{"compound": "the transition state for diffusion of F into the stepped Mo(321) surface", "system": "1.8 F atoms/nm², between its most stable site on the surface and that up to 2.15 Å deep", "method": "rev-vdW-DF2", "frequency ν of the softer of the two F vibrations perpendicular to the diffusion path, host held fixed [1/cm]": 335, "frozen-host vibration frequency of the fluorine atom for the harder of its two modes transverse to the path [1/cm]": 485}
{"compound": "an extra F atom in amorphous WN", "system": "in one cell, at the highest saddle of the easiest endless path, with nearby atoms W 1.99, W 2.13, W 2.14, N 2.26, N 2.27 Å away", "method": "r²SCAN", "remark": "a learned potential made the glass; no mode is imaginary here, as the unstable one also moves the host", "vibration frequency of the softest of the three fluorine modes in a static host [1/cm]": 136, "F vibrational frequency (host atoms fixed, middle of three modes) [1/cm]": 442, "F vib. freq. (highest of 3, fixed host) [1/cm]": 601}
{"compound": "subsurface interstitial F under the Si-terminated TaSi2(10-12) surface", "system": "1.0 F atoms/nm², most stable site up to 2.15 Å deep", "method": "rev-vdW-DF2", "remark": "a host atom moved far off its site", "lowest of three vibrational eigenfrequencies with only the F atom free to move [1/cm]": 256, "middle of the three vibrational frequencies of F (host atoms fixed) [1/cm]": 267, "frozen-host frequency of the hardest of the three vibrational modes of the fluorine atom [1/cm]": 376}
{"compound": "single F atom inserted into amorphous Ti37Al27C36", "system": "in one cell, at the most stable site, with nearby atoms Al 1.82, Ti 2.12, Ti 2.16 Å away", "method": "r²SCAN", "remark": "a learned potential made the glass", "vibration frequency of the softest of the three fluorine modes in a static host [1/cm]": 218, "F vibrational frequency (host atoms fixed, middle of three modes) [1/cm]": 282, "F vib. freq. (highest of 3, fixed host) [1/cm]": 423}
{"compound": "Al-terminated θ-CuAl2(001) with subsurface interstitial F", "system": "the most weakly bound atom of an adsorbed layer of 9.6 F atoms/nm² (7 per cell), with the others left on the surface, most stable site 2.15 to 5 Å deep", "method": "rev-vdW-DF2", "remark": "the layer reconstructs the surface, and other reconstructions may be lower", "lowest of three vibrational eigenfrequencies with only the F atom free to move [1/cm]": 166, "middle of the three vibrational frequencies of F (host atoms fixed) [1/cm]": 189, "frozen-host frequency of the hardest of the three vibrational modes of the fluorine atom [1/cm]": 406}